{"compound": "Sr3Pd7Al2", "space_group": "C2/m", "method": "DFT-r2SCAN", "length of lattice vector a [Å]": 9.832, "b-axis length [Å]": 5.676, "lattice parameter c [Å]": 9.004}
{"compound": "orthorhombic Al₃InP₃Sb", "space_group": "Pmm2", "system": "germanium dopant on an indium site (GeIn), 1 in 4", "method": "DFT-r2SCAN", "length of lattice vector a [Å]": 4.040, "b-axis length [Å]": 4.077, "lattice parameter c [Å]": 11.42, "average distance from the impurity site to the 4 nearest atoms [Å]": 2.424, "change in average atomic volume [%]": -1.128}
{"compound": "monoclinic Sc₅S₇", "space_group": "C2/m", "system": "oxygen dopant on a sulfur site (OS) (site 4 of 4), 1 in 21", "method": "MACE-MPA-0 (machine-learned potential)", "substitutional energy [eV]": -1.69}
{"compound": "Pm2O3", "space_group": "P-3m1", "system": "neutral O vacancy (4-fold site), 30-atom cell, O-rich", "method": "DFT-PBEsol", "ΔEf [eV]": 6.51}
{"compound": "monoclinic MnGa₂O₄ (manganese gallate)", "space_group": "C2/m", "system": "(010) surface, 6.0 Å film", "method": "DFT-PBEsol", "remark": "not the ground state", "VBM depth below vacuum [eV]": 4.37}
{"compound": "orthorhombic PdTi₅", "space_group": "Cmmm", "method": "DFT-HSE06", "remark": "doubtful: it includes the strain energy of another functional's geometry", "E_form [eV per atom]": -0.16}
{"compound": "orthorhombic MoWVTa", "space_group": "Cmmm", "method": "DFT-r2SCAN", "length of lattice vector a [Å]": 6.298, "b-axis length [Å]": 12.59, "lattice parameter c [Å]": 3.157, "ρ_calc [g/cm^3]": 13.57, "mean nearest-neighbour distance [Å]": 2.701, "average nearest-neighbor distance around V (CN = 8) [Å]": 2.707}
{"compound": "monoclinic Hg₈Cd₂Se₃STe₆", "space_group": "Pm", "method": "DFT-PBEsol", "V/N [Å3/atom]": 31.9}
{"compound": "trigonal Ga₈Sb₇P", "space_group": "P3m1", "method": "DFT-HSE06", "ρ_calc [g/cm^3]": 5.405, "mean nearest-neighbour distance [Å]": 2.563, "length of lattice vector a [Å]": 8.532, "lattice parameter c [Å]": 7.022, "average nearest-neighbor distance around P (CN = 4) [Å]": 2.434, "average nearest-neighbor distance around Sb (CN = 4) [Å]": 2.649}
{"compound": "tetragonal Al₂VTi (110) surface", "space_group": "P4/mmm", "system": "7.7 Å film", "method": "DFT-HSE06", "calculated Eg [eV]": 0.00}
{"compound": "hexagonal AlGaPd₂Mg₄ (11-20) surface", "space_group": "P-6m2", "system": "8.8 Å film", "method": "DFT-r2SCAN", "surface energy γ [J/m2]": 1.19}
{"compound": "Cu₅Rh", "system": "(010)-oriented film, about 7 Å thick, with Pt for the outermost Cu", "method": "HSE12s", "calculated Eg [eV]": 0.00}